Hf3S5Te (P31m), neutral F interstitial, 27-atom cell by HSE06+D3(BJ) => calculated widest gap near the Fermi level 1.506 eV, calculated gap between filled and empty levels 0.000 eV
tetragonal Ge2LaRh4(001) (P42/mnm), 9.7 Å slab by r²SCAN+SOC => work function 4.06 eV
orthorhombic CCa2GaNi2 (Immm), neutral C vacancy (V_C), supercell of 24 atoms by r²SCAN => mean outward shift of the defect site's first shell of neighbours -0.027 Å, largest shift of a host atom 0.027 Å
trigonal RhTiZn(11-20) (P-3m1), 4.3 Å slab by r²SCAN => mean distance to the nearest neighbour 2.417 Å, distance between the film's outermost nuclei 2.272 Å, shortest distance between two atoms 2.312 Å
Rb3CoH6 (Fm-3m) by HSE => lattice constant a 8.539 Å, density 3.429 g/cm³, mean distance to the nearest neighbour 1.981 Å, shortest distance between two atoms 1.567 Å
trigonal AcLi2NaP2 (P-3m1), Sr-on-Ac substitution (Sr_Ac), 25% Sr substitution by r²SCAN => calculated widest gap near the Fermi level 1.336 eV, calculated gap between filled and empty levels 0.000 eV
hexagonal AuBiIn(11-20) (P63mc), 9.0 Å slab by r²SCAN => density of states within about 0.2 eV of the Fermi level 0.315 states/eV per atom
rhombohedral In2NTi2 (R-3m), neutral native N interstitial (N_i), 35-atom supercell, elemental reference states by r²SCAN+D3(BJ)-ATM (remark: doubtful: it includes the strain energy of another functional's geometry) => defect formation energy 0.04 eV
monoclinic As3Ga5In2P4 (Cm), Zn-on-Ga substitution (Zn_Ga) (site 2 of 5), substituted fraction x = 1/10 by GGA-PBEsol => calculated widest gap near the Fermi level 0.617 eV, calculated gap between filled and empty levels 0.000 eV
Br6CdV2, ultrathin sheet by r²SCAN => electron affinity 3.21 eV
tetragonal MnNiP (P4/nmm) by PET-OMat-S (machine-learned potential) => energy of formation -0.54 eV per atom
tetragonal Ga3Ta5(100) (I4/mcm), 10.2 Å slab by HSE => calculated band gap 0.00 eV
orthorhombic CoIn2(010) (Fddd), 9.4 Å slab by r²SCAN (remark: doubtful) => surface energy 0.64 J/m²
rhombohedral Al2InP3 (R3), neutral P vacancy (V_P) (site 1 of 4), 48-atom supercell, elemental reference states by MACE-MPA-0+D3(BJ) (machine-learned potential) => defect formation energy 4.01 eV
Ta3Nb3Pt2 (R32), neutral Pt-on-Nb antisite, 32-atom cell, from the pure elements by r²SCAN+SOC (remark: doubtful: it includes the strain energy of another functional's geometry) => defect formation energy -0.41 eV
monoclinic GeNiP3 (Cc), neutral B interstitial (B_i), supercell of 30 atoms by r²SCAN => largest shift of a host atom 0.691 Å
NiAs-type aluminium arsenide (P63/mmc), Hg-on-Al substitution (Hg_Al), substituted fraction x = 1/18 by r²SCAN => density of states within about 0.4 eV of the Fermi level 0.193 states/eV per atom
tetragonal CrTa2(001) (I4/mmm), 19.3 Å slab by PBEsol+DMFT => largest lasting moment of a d shell in the paramagnet 0.292 μB, largest instantaneous moment of a d shell 1.858 μB, mass enhancement of the quasiparticles 1.132
cubic Fe4OsRu3Sn4Zr4 (P-43m) by AM05 (remark: doubtful: it includes the strain energy of another functional's geometry) => energy of mixing from ZrRuFeSn and ZrOsFeSn in the P-43m structure 0.610 meV/atom
CrB-type yttrium monosilicide(001), 5.7 Å slab by DFT-LDA => density of states within about 0.2 eV of the Fermi level 1.171 states/eV per atom
tetragonal Ca2Ir4MnP3 (P-4m2) by MS1 (remark: not the ground state) => density of states within about 0.4 eV of the Fermi level 0.473 states/eV per atom, spin polarisation near the Fermi level 5.36 %, largest spin moment on one atom 3.541 μB
PbAt2 (R-3m), sheet, 1 layer by HLE17 => ionization potential 7.30 eV
monoclinic Au6Mg2Pd (C2/m), Cd-on-Mg substitution (Cd_Mg), substituted fraction x = 1/8 by HSE => density of states within about 0.4 eV of the Fermi level 0.244 states/eV per atom
monoclinic Ge2Si (P21), neutral Si vacancy (V_Si) (site 1 of 2), supercell of 24 atoms by DSH (remark: doubtful) => calculated gap between filled and empty levels 0.061 eV
rhombohedral ordered Ba0.5Sr0.5Te (R3m), neutral Ba-on-Sr antisite defect (Ba_Sr), supercell of 28 atoms by r²SCANh => calculated widest gap near the Fermi level 2.602 eV, calculated gap between filled and empty levels 2.602 eV
tetragonal AuCu2Rh (P4/mmm) by PET-OMAD-S (machine-learned potential) (remark: without LO-TO splitting) => top optical phonon 232 cm⁻¹
tetragonal germanium(100) (P42/mnm), d_slab = 11.2 Å, hydrogen termination by r²SCAN => calculated band gap 1.80 eV
monoclinic As2MgPd7Sb2 (C2/m), P-on-As substitution (P_As), substituted fraction x = 1/8 by HSE => substitution energy -0.18 eV
tetragonal Co2Ga2Y(100) (I4/mmm), 8.0 Å slab by HSE (remark: doubtful: it includes the strain energy of another functional's geometry) => surface energy 2.00 J/m²
tetragonal CaY2Zn2(101) (P4/mbm), 11.8 Å slab by HISS => calculated band gap 0.00 eV
monoclinic Al3C3Hf4Nb2 (C2/c), neutral native Al interstitial (Al_i), 24-atom supercell, elemental reference states by r²SCAN (remark: doubtful) => defect formation energy 1.00 eV
hexagonal Al5Mn(10-10) (P-62m), 12.1 Å slab by r²SCAN => work function 3.77 eV